First-principles data

Ca11Al14O32 (C2, no. 5) by HSE → high-frequency dielectric constant 2.46, refractive index 1.57, birefringence 0.010, reflectance in the transparent region below the gap 0.049, electronic polarisability 67.5 Å³ per formula unit